DFT results

SrMgRh [P-62m] | r2SCAN | ε2 at 0.5 eV excluding the intraband (Drude) term 65 | ε2 at 0.75 eV excluding the intraband (Drude) term 51 | ε2 at 1 eV excluding the intraband (Drude) term 34 | ε2 at 1.25 eV excluding the intraband (Drude) term 35 | ε2 at 1.5 eV excluding the intraband (Drude) term 23 | ε2 at 2 eV excluding the intraband (Drude) term 14
SrHgSn [P6₃mc] | r2SCAN | ε2 at 0.5 eV excluding the intraband (Drude) term 7.4 | ε2 at 0.75 eV excluding the intraband (Drude) term 13 | ε2 at 1 eV excluding the intraband (Drude) term 17 | ε2 at 1.25 eV excluding the intraband (Drude) term 23 | ε2 at 1.5 eV excluding the intraband (Drude) term 26 | ε2 at 2 eV excluding the intraband (Drude) term 40
AgSe4 [P21/c] | r²SCAN+rVV10 | ε2 at 0.5 eV excluding the intraband (Drude) term 25 | ε2 at 0.75 eV excluding the intraband (Drude) term 39 | ε2 at 1 eV excluding the intraband (Drude) term 25 | ε2 at 1.25 eV excluding the intraband (Drude) term 16 | ε2 at 1.5 eV excluding the intraband (Drude) term 16 | ε2 at 2 eV excluding the intraband (Drude) term 11
NbMn4In [F-43m] | r2SCAN | ε2 at 3 eV excluding the intraband (Drude) term 17 | ε2 at 5 eV excluding the intraband (Drude) term 9.0
ScPd₃Pt [C2/m] | r2SCAN | ε2 at 3 eV excluding the intraband (Drude) term 16 | ε2 at 5 eV excluding the intraband (Drude) term 7.5
ordered Hf₂.₅Ti₀.₅In₂ [P4/mmm] | r2SCAN | ε2 at 0.5 eV excluding the intraband (Drude) term 72 | ε2 at 0.75 eV excluding the intraband (Drude) term 30 | ε2 at 1 eV excluding the intraband (Drude) term 20 | ε2 at 1.25 eV excluding the intraband (Drude) term 22 | ε2 at 1.5 eV excluding the intraband (Drude) term 23 | ε2 at 2 eV excluding the intraband (Drude) term 17
Ba₄CdIn [P4/mmm] | r2SCAN | ε2 at 3 eV excluding the intraband (Drude) term 4.9 | ε2 at 5 eV excluding the intraband (Drude) term 2.4
Y₃RhPt₂In₂Sn [Amm2] | r2SCAN | ε2 at 0.5 eV excluding the intraband (Drude) term 31 | ε2 at 0.75 eV excluding the intraband (Drude) term 28 | ε2 at 1 eV excluding the intraband (Drude) term 21 | ε2 at 1.25 eV excluding the intraband (Drude) term 17 | ε2 at 1.5 eV excluding the intraband (Drude) term 14 | ε2 at 2 eV excluding the intraband (Drude) term 18
CaMnCoC2 [I-4m2] | r2SCAN | ε2 at 3 eV excluding the intraband (Drude) term 8.0 | ε2 at 5 eV excluding the intraband (Drude) term 9.2
Ta₄Nb₂Mo [P-1] | r2SCAN | ε2 at 0.5 eV excluding the intraband (Drude) term 107 | ε2 at 0.75 eV excluding the intraband (Drude) term 37 | ε2 at 1 eV excluding the intraband (Drude) term 17 | ε2 at 1.25 eV excluding the intraband (Drude) term 13 | ε2 at 1.5 eV excluding the intraband (Drude) term 13 | ε2 at 2 eV excluding the intraband (Drude) term 17
Ag₂CuTeS₄ [I-4] | r2SCAN | ε2 at 0.5 eV excluding the intraband (Drude) term 11 | ε2 at 0.75 eV excluding the intraband (Drude) term 5.7 | ε2 at 1 eV excluding the intraband (Drude) term 5.3 | ε2 at 1.25 eV excluding the intraband (Drude) term 2.5 | ε2 at 1.5 eV excluding the intraband (Drude) term 5.2 | ε2 at 2 eV excluding the intraband (Drude) term 15
Ta5Si3B [P63/mcm] | r2SCAN | ε2 at 0.5 eV excluding the intraband (Drude) term 68 | ε2 at 0.75 eV excluding the intraband (Drude) term 58 | ε2 at 1 eV excluding the intraband (Drude) term 49 | ε2 at 1.25 eV excluding the intraband (Drude) term 36 | ε2 at 1.5 eV excluding the intraband (Drude) term 30 | ε2 at 2 eV excluding the intraband (Drude) term 23
ScCuZn₂ [F-43m] | r2SCAN | ε2 at 3 eV excluding the intraband (Drude) term 8.6 | ε2 at 5 eV excluding the intraband (Drude) term 12
Zr₂Pd₃Au₄ [C2/m] | r2SCAN | ε2 at 0.5 eV excluding the intraband (Drude) term 49 | ε2 at 0.75 eV excluding the intraband (Drude) term 35 | ε2 at 1 eV excluding the intraband (Drude) term 24 | ε2 at 1.25 eV excluding the intraband (Drude) term 23 | ε2 at 1.5 eV excluding the intraband (Drude) term 21 | ε2 at 2 eV excluding the intraband (Drude) term 20
La₆BiP₂Se₃ [C2/m] | r²SCAN+rVV10 | ε2 at 0.5 eV excluding the intraband (Drude) term 35 | ε2 at 0.75 eV excluding the intraband (Drude) term 7.6 | ε2 at 1 eV excluding the intraband (Drude) term 2.9 | ε2 at 1.25 eV excluding the intraband (Drude) term 1.5 | ε2 at 1.5 eV excluding the intraband (Drude) term 1.1 | ε2 at 2 eV excluding the intraband (Drude) term 2.8
Ag₇Se [Fm-3m] | r2SCAN | ε2 at 3 eV excluding the intraband (Drude) term 5.6 | ε2 at 5 eV excluding the intraband (Drude) term 3.3
ScZn2Al2 [I4/mmm] | r2SCAN | ε2 at 0.5 eV excluding the intraband (Drude) term 29 | ε2 at 0.75 eV excluding the intraband (Drude) term 26 | ε2 at 1 eV excluding the intraband (Drude) term 34 | ε2 at 1.25 eV excluding the intraband (Drude) term 33 | ε2 at 1.5 eV excluding the intraband (Drude) term 33 | ε2 at 2 eV excluding the intraband (Drude) term 26
Sc₂Pt₂Al [C2/c] | r2SCAN | ε2 at 0.5 eV excluding the intraband (Drude) term 84 | ε2 at 0.75 eV excluding the intraband (Drude) term 48 | ε2 at 1 eV excluding the intraband (Drude) term 33 | ε2 at 1.25 eV excluding the intraband (Drude) term 24 | ε2 at 1.5 eV excluding the intraband (Drude) term 19 | ε2 at 2 eV excluding the intraband (Drude) term 15
Hf₆RhSb₂ [P-62m] | r2SCAN | ε2 at 3 eV excluding the intraband (Drude) term 14 | ε2 at 5 eV excluding the intraband (Drude) term 11
Ag3Bi4S8 [C2/m] | r2SCAN | ε2 at 0.5 eV excluding the intraband (Drude) term 12 | ε2 at 0.75 eV excluding the intraband (Drude) term 8.3 | ε2 at 1 eV excluding the intraband (Drude) term 8.9 | ε2 at 1.25 eV excluding the intraband (Drude) term 8.8 | ε2 at 1.5 eV excluding the intraband (Drude) term 10 | ε2 at 2 eV excluding the intraband (Drude) term 13
Ca₂Pd₇InP₃ [I-4m2] | r2SCAN | ε2 at 3 eV excluding the intraband (Drude) term 7.7 | ε2 at 5 eV excluding the intraband (Drude) term 5.4
TmAuIn [P-62m] | r2SCAN | ε2 at 3 eV excluding the intraband (Drude) term 17 | ε2 at 5 eV excluding the intraband (Drude) term 5.6
plutonium tetraboride [P4/mbm] | r2SCAN | ε2 at 0.5 eV excluding the intraband (Drude) term 29 | ε2 at 0.75 eV excluding the intraband (Drude) term 28 | ε2 at 1 eV excluding the intraband (Drude) term 26 | ε2 at 1.25 eV excluding the intraband (Drude) term 24 | ε2 at 1.5 eV excluding the intraband (Drude) term 27 | ε2 at 2 eV excluding the intraband (Drude) term 19
Hf₅TaRu₆ [Immm] | r2SCAN | ε2 at 0.5 eV excluding the intraband (Drude) term 44 | ε2 at 0.75 eV excluding the intraband (Drude) term 35 | ε2 at 1 eV excluding the intraband (Drude) term 26 | ε2 at 1.25 eV excluding the intraband (Drude) term 21 | ε2 at 1.5 eV excluding the intraband (Drude) term 19 | ε2 at 2 eV excluding the intraband (Drude) term 22
Sr2Cu6Ge2P3 [I4/mmm] | r2SCAN | ε2 at 0.5 eV excluding the intraband (Drude) term 45 | ε2 at 0.75 eV excluding the intraband (Drude) term 24 | ε2 at 1 eV excluding the intraband (Drude) term 20 | ε2 at 1.25 eV excluding the intraband (Drude) term 13 | ε2 at 1.5 eV excluding the intraband (Drude) term 8.2 | ε2 at 2 eV excluding the intraband (Drude) term 11
CaPdAs [P-6m2] | r2SCAN | ε2 at 0.5 eV excluding the intraband (Drude) term 0.17 | ε2 at 0.75 eV excluding the intraband (Drude) term 12 | ε2 at 1 eV excluding the intraband (Drude) term 19 | ε2 at 1.25 eV excluding the intraband (Drude) term 2.5 | ε2 at 1.5 eV excluding the intraband (Drude) term 0.46 | ε2 at 2 eV excluding the intraband (Drude) term 5.9
Zr9Mo4Co [P63/mmc] | r2SCAN | ε2 at 0.5 eV excluding the intraband (Drude) term 109 | ε2 at 0.75 eV excluding the intraband (Drude) term 79 | ε2 at 1 eV excluding the intraband (Drude) term 58 | ε2 at 1.25 eV excluding the intraband (Drude) term 45 | ε2 at 1.5 eV excluding the intraband (Drude) term 37 | ε2 at 2 eV excluding the intraband (Drude) term 28
CaPdSn [Pnma] | r2SCAN | ε2 at 0.5 eV excluding the intraband (Drude) term 56 | ε2 at 0.75 eV excluding the intraband (Drude) term 43 | ε2 at 1 eV excluding the intraband (Drude) term 30 | ε2 at 1.25 eV excluding the intraband (Drude) term 23 | ε2 at 1.5 eV excluding the intraband (Drude) term 17 | ε2 at 2 eV excluding the intraband (Drude) term 11
ZrWMo₁₄ [Cmmm] | r2SCAN | ε2 at 0.5 eV excluding the intraband (Drude) term 44 | ε2 at 0.75 eV excluding the intraband (Drude) term 30 | ε2 at 1 eV excluding the intraband (Drude) term 28 | ε2 at 1.25 eV excluding the intraband (Drude) term 31 | ε2 at 1.5 eV excluding the intraband (Drude) term 32 | ε2 at 2 eV excluding the intraband (Drude) term 29
Ca₃CuAl₃ [C2/m] | r2SCAN | ε2 at 0.5 eV excluding the intraband (Drude) term 55 | ε2 at 0.75 eV excluding the intraband (Drude) term 35 | ε2 at 1 eV excluding the intraband (Drude) term 25 | ε2 at 1.25 eV excluding the intraband (Drude) term 20 | ε2 at 1.5 eV excluding the intraband (Drude) term 21 | ε2 at 2 eV excluding the intraband (Drude) term 13
Ca₃Pd₈Au [R3m] | r2SCAN | ε2 at 0.5 eV excluding the intraband (Drude) term 93 | ε2 at 0.75 eV excluding the intraband (Drude) term 50 | ε2 at 1 eV excluding the intraband (Drude) term 33 | ε2 at 1.25 eV excluding the intraband (Drude) term 32 | ε2 at 1.5 eV excluding the intraband (Drude) term 25 | ε2 at 2 eV excluding the intraband (Drude) term 15
Cu₂TiAl [P6₃/mmc] | r2SCAN | ε2 at 3 eV excluding the intraband (Drude) term 13 | ε2 at 5 eV excluding the intraband (Drude) term 8.4